Relaxed structures from a DFT study of N2 adsorbed on bare In0.5Ga0.5As(110)

They can include metastable forms and reference structures, such as a clean host or a free molecule. Learned potentials proposed many of the starting structures, and made any amorphous part.

A slab (As30Ga15In15N2), relaxed in r2SCAN+rVV10 with the first 24 atoms held:
62
Lattice="10.1604 0 0 -0.0606 14.3474 0 0 0 26" pbc="T T F"
As 9.29 2.441 5
As 2.495 7.223 5.001
As 5.863 12.005 5.002
As 2.868 0.101 5.187
As 6.235 4.884 5.186
As 9.6 9.665 5.185
In 0.324 0.246 5.726
In 3.692 5.027 5.726
In 7.057 9.808 5.729
Ga 7.025 2.679 5.833
Ga 0.23 7.46 5.834
Ga 3.598 12.243 5.835
As 5.894 1.146 7.337
In 0.028 3.471 7.277
As 9.26 5.927 7.338
In 3.393 8.253 7.279
As 2.467 10.711 7.339
In 6.761 13.036 7.279
Ga 3.418 1.101 7.382
Ga 6.785 5.884 7.382
Ga -0.008 10.668 7.379
As 2.648 3.445 7.492
As 6.013 8.226 7.495
As 9.381 13.01 7.493
As 5.927 4.769 9.438
As 9.294 9.551 9.435
As 2.5 14.332 9.438
In 6.846 2.311 9.483
As 9.471 2.273 9.534
Ga 3.442 4.689 9.485
In 0.055 7.093 9.484
As 2.679 7.055 9.536
Ga 6.808 9.47 9.488
As 6.045 11.836 9.535
In 3.42 11.875 9.486
Ga 0.015 14.256 9.484
As 2.538 3.524 11.473
As 5.903 8.303 11.481
As 9.27 13.087 11.477
As 6.071 1.019 11.63
Ga 0.074 3.46 11.588
As 9.441 5.804 11.63
Ga 3.437 8.238 11.595
As 2.646 10.584 11.632
Ga 6.805 13.022 11.589
In 3.446 1.069 11.691
In 6.815 5.847 11.695
In 0.02 10.631 11.691
Ga 7.123 2.604 13.135
Ga 0.336 7.385 13.138
Ga 3.703 12.166 13.136
In 0.304 0.26 13.241
In 7.039 9.825 13.243
In 3.656 5.025 13.265
As 9.467 2.603 13.78
As 2.678 7.384 13.786
As 6.046 12.17 13.784
As 6.142 4.656 13.965
As 9.509 9.439 13.967
As 2.714 14.219 13.966
N 2.612 3.592 15.512
N 2.41 3.083 16.457

A slab (As30Ga15In15N2), relaxed in r2SCAN+rVV10 with the first 24 atoms held:
62
Lattice="10.1604 0 0 -0.0606 14.3474 0 0 0 26" pbc="T T F"
As 9.29 2.441 5
As 2.495 7.223 5.001
As 5.863 12.005 5.002
As 2.868 0.101 5.187
As 6.235 4.884 5.186
As 9.6 9.665 5.185
In 0.324 0.246 5.726
In 3.692 5.027 5.726
In 7.057 9.808 5.729
Ga 7.025 2.679 5.833
Ga 0.23 7.46 5.834
Ga 3.598 12.243 5.835
As 5.894 1.146 7.337
In 0.028 3.471 7.277
As 9.26 5.927 7.338
In 3.393 8.253 7.279
As 2.467 10.711 7.339
In 6.761 13.036 7.279
Ga 3.418 1.101 7.382
Ga 6.785 5.884 7.382
Ga -0.008 10.668 7.379
As 2.648 3.445 7.492
As 6.013 8.226 7.495
As 9.381 13.01 7.493
As 5.927 4.767 9.437
As 9.293 9.55 9.435
As 2.5 14.334 9.439
In 6.85 2.309 9.483
As 9.474 2.273 9.535
Ga 3.441 4.688 9.486
In 0.052 7.092 9.484
As 2.678 7.054 9.535
Ga 6.809 9.473 9.485
As 6.044 11.838 9.535
In 3.419 11.876 9.485
Ga 0.015 14.255 9.485
As 2.536 3.521 11.479
As 5.903 8.305 11.478
As 9.271 13.089 11.474
As 6.075 1.021 11.63
Ga 0.07 3.457 11.595
As 9.439 5.802 11.63
Ga 3.438 8.24 11.589
As 2.643 10.584 11.631
Ga 6.808 13.025 11.589
In 3.449 1.065 11.695
In 6.813 5.848 11.692
In 0.017 10.633 11.689
Ga 7.131 2.602 13.138
Ga 0.336 7.384 13.135
Ga 3.697 12.169 13.136
In 3.671 5.042 13.242
In 7.036 9.825 13.242
In 0.289 0.243 13.265
As 9.473 2.602 13.785
As 2.679 7.387 13.784
As 6.04 12.168 13.781
As 6.142 4.655 13.967
As 9.507 9.436 13.965
As 2.714 14.221 13.964
N 9.345 13.178 15.518
N 9.149 12.687 16.474

A slab (As30Ga15In15N2), relaxed in r2SCAN+rVV10 with the first 24 atoms held:
62
Lattice="10.1604 0 0 -0.0606 14.3474 0 0 0 26" pbc="T T F"
As 9.29 2.441 5
As 2.495 7.223 5.001
As 5.863 12.005 5.002
As 2.868 0.101 5.187
As 6.235 4.884 5.186
As 9.6 9.665 5.185
In 0.324 0.246 5.726
In 3.692 5.027 5.726
In 7.057 9.808 5.729
Ga 7.025 2.679 5.833
Ga 0.23 7.46 5.834
Ga 3.598 12.243 5.835
As 5.894 1.146 7.337
In 0.028 3.471 7.277
As 9.26 5.927 7.338
In 3.393 8.253 7.279
As 2.467 10.711 7.339
In 6.761 13.036 7.279
Ga 3.418 1.101 7.382
Ga 6.785 5.884 7.382
Ga -0.008 10.668 7.379
As 2.648 3.445 7.492
As 6.013 8.226 7.495
As 9.381 13.01 7.493
As 5.926 4.767 9.437
As 9.293 9.551 9.435
As 2.5 14.335 9.439
In 6.849 2.31 9.483
As 9.474 2.274 9.535
Ga 3.441 4.688 9.486
In 0.052 7.093 9.484
As 2.677 7.054 9.535
Ga 6.808 9.473 9.485
As 6.043 11.838 9.535
In 3.418 11.877 9.485
Ga 0.014 14.255 9.485
As 2.535 3.521 11.479
As 5.903 8.305 11.477
As 9.27 13.09 11.474
As 6.074 1.022 11.63
Ga 0.07 3.458 11.595
As 9.439 5.804 11.631
Ga 3.437 8.24 11.589
As 2.642 10.584 11.631
Ga 6.807 13.026 11.588
In 3.448 1.065 11.696
In 6.813 5.849 11.692
In 0.016 10.634 11.689
Ga 7.131 2.603 13.137
Ga 0.335 7.386 13.136
Ga 3.695 12.169 13.136
In 3.671 5.042 13.242
In 7.036 9.825 13.242
In 0.288 0.243 13.265
As 9.473 2.603 13.785
As 2.679 7.388 13.784
As 6.039 12.169 13.781
As 6.141 4.656 13.967
As 9.507 9.439 13.966
As 2.713 14.221 13.965
N 9.313 13.212 15.523
N 9.082 12.759 16.49
